Simulation summary

Compound & Symmetry & Case & Theory & Remark & Surface energy γ [J m⁻²] \\
\hline
TiWCP & R3m & (11-20) surface, 4.7 Å film & r2SCAN & - & 2.02 \\
(11-20)-oriented CuPt-type InAlP2 surface & - & t_film = 6.1 Å & MACE-MPA-0+D3(BJ) (machine-learned potential) & - & 0.91 \\
coloradoite (mercury(II) telluride) & - & (110) surface plane, t_film = 4.7 Å & PBE & - & 0.08 \\
Ta2O5 (ditantalum pentoxide) & Pmmn & (010) surface plane, t_film = 19.7 Å & PET-OMAD-S (machine-learned potential) & doubtful & 0.76 \\
(100)-oriented tetragonal hafnium(IV) oxide surface & - & t_film = 7.1 Å & PBE & doubtful: it includes the strain energy of another functional's geometry & 0.97 \\
(111)-oriented face-centered cubic elemental rhodium surface & - & t_film = 4.4 Å & MEAM (force field) & - & 2.60 \\
(001)-oriented PtSn4 surface & Ccce & t_film = 6.5 Å & PBE & - & 0.57 \\
MoNi4 & I4/m & (110) surface, 12.2 Å film & PBEsol & doubtful: it includes the strain energy of another functional's geometry & 2.89 \\
(100)-oriented YCo2Ge2 surface & I4/mmm & t_film = 3.9 Å & r2SCAN+rVV10 & doubtful: it includes the strain energy of another functional's geometry & 2.02 \\
(010)-oriented Si2GeSn surface & Cm & t_film = 10.3 Å & PET-OMat-S (machine-learned potential) & - & 0.46 \\
ScVSn2 & Pmn21 & (100) surface, 6.4 Å film & r2SCAN & doubtful: it includes the strain energy of another functional's geometry & 0.92 \\
(11-20)-oriented BeTiB surface & P-6m2 & t_film = 6.6 Å & PBE & - & 3.30 \\